First-principles data

[rev-vdW-DF2] TiSi2C2Sn [P3m1, #156]: average DOS within approximately ±0.2 eV of the Fermi level = 0.454 states/eV per atom, electron spin polarization in an energy window around E_F = 23.67 %, maximum local spin moment = 0.144 μB
[MACE-MPA-0 (machine-learned potential)] monoclinic cobalt monogermanide [C2/m, #12]: average volume per atom = 13.2 A^3/atom
[PET-OMat-S+D3(BJ) (machine-learned potential)] gallium aluminum selenide Ga5Al3Se8 [P3m1, #156], -2% isotropic strain within the (0001) plane: elastic strain energy = 7.467 meV/atom, average in-plane stress (tensile positive) = -2.561 GPa
[LAK] Cr2AlNbS6 [R3]: magnetic moment = 0.40 μB per atom
[PBEsol] calcium bismuth arsenide Ca4BiAs [I4mm, #107], under 1.5 GPa pressure (remark: without LO-TO splitting): highest-frequency Γ mode without LO–TO splitting = 235 cm⁻¹
[PBE] indium aluminum nitride In3AlN4 [Pm, #6], lattice parameters set to Ga3AlN4 values: CBM effective mass = 0.16 m_0
[PBE+D3(BJ)] InAlS3 [Cm], -3% uniaxial strain along [010], other dimensions held: hole effective mass (harmonic mean over directions) = 0.582 m_0, elastic strain energy = 6.589 meV/atom, axial stress under uniaxial loading (tensile positive) = -3.473 GPa
[SevenNet-0 (machine-learned potential)] Ga2PSb [P3m1, #156], +1% isotropic strain within the (0001) plane: average volume per atom = 25.2 A^3/atom
[r²SCAN0] Ge5Si11 [Pm, #6]: theoretical band gap E_g = 1.60 eV
[SevenNet-0 (machine-learned potential)] barium strontium zirconium oxide BaSrZr2O6 [Amm2, #38] (remark: without LO-TO splitting): highest-frequency Γ mode without LO–TO splitting = 737 cm⁻¹
[LDA] Zr3CN2 [C2/m, #12], ordering with C2/m symmetry, 44% of pairs unlike (remark: doubtful: it includes the strain energy of another functional's geometry): formation enthalpy = -1.79 eV/atom
[PBE] MoW3S2Se6, 2D form, +2% in-plane biaxial strain (remark: doubtful): ionisation energy = 5.47 eV
[PBE] Ni8GeSi7 [Cm, #8]: average DOS within approximately ±0.4 eV of the Fermi level = 0.277 states/eV per atom
[LDA] lead hafnium titanium oxide Pb2HfTiO6 [Fm-3m, #225]: theoretical minimum direct band gap = 2.428 eV
[rev-vdW-DF2] Ga4TeSe3 [P3m1, #156]: energy relative to the P-3m1 ordering with 17% unlike pairs = -0.049 meV/atom
[r2SCAN] titanium tribromide (TiBr3), 2D form, uniaxially strained by +1.5% along a shortest lattice vector: CBM depth below vacuum = 5.10 eV